compound, space group, system, method, remark, result
CaB12Sn, Fm-3m, "carbon dopant on a boron site, on 1 of 48 sublattice sites", rev-vdW-DF2, doubtful: it includes the strain energy of another functional's geometry, substitution energy 0.79 eV
ScAuIn5, P4/mmm, "neutral indium vacancy defect (12-fold site), periodic cell with 28 atoms", HSE06 hybrid DFT, -, density of states within about 0.4 eV of the Fermi level 0.348 states/eV per atom
In4GaAlP6, P3m1, "neutral indium vacancy defect (site 1 of 4), 48-site supercell, all Δμ = 0 relative to the elemental phases", r2SCAN meta-GGA, doubtful, formation energy 4.45 eV
SnW3Se8, P-3m1, -, r2SCAN+rVV10, -, density 7.982 g/cm³; mean distance to the nearest neighbour 2.567 Å; lattice constant a 7.166 Å; lattice constant c 6.090 Å; mean distance from Sn to its 6 nearest neighbours 2.681 Å; mean distance from W to its 6 nearest neighbours 2.561 Å
TaNiGa(10-10) slab, P-62m, 5.4 Å slab, r2SCAN meta-GGA, -, density of states within about 0.2 eV of the Fermi level 0.941 states/eV per atom
Ti3VAl2C2, P-3m1, -, BEEF-vdW, -, density of states within about 0.4 eV of the Fermi level 0.468 states/eV per atom
Zr4C3O, Cmmm, -, DFT (PBEsol), -, bulk modulus 233 GPa
HfPd8Al2, Immm, -, r2SCAN+SOC, -, density of states within about 0.4 eV of the Fermi level 0.314 states/eV per atom
Cs2HfCl4Br2(001) slab, C2/m, 12.2 Å slab, r2SCAN meta-GGA, -, electron affinity 2.53 eV
double perovskite MgLa2GeO6, -, "copper dopant on a magnesium site, on 1 of 4 sublattice sites", DFT (PBEsol), -, net spin moment of the cell 1 μB; largest spin moment on one atom 0.621 μB
Ta2Mo, P4/nmm, -, r2SCAN meta-GGA, -, density of states within about 0.4 eV of the Fermi level 0.886 states/eV per atom
YFe2Ge2, I4/mmm, -, DFT (PBEsol), -, volume 15.5 Å³ per atom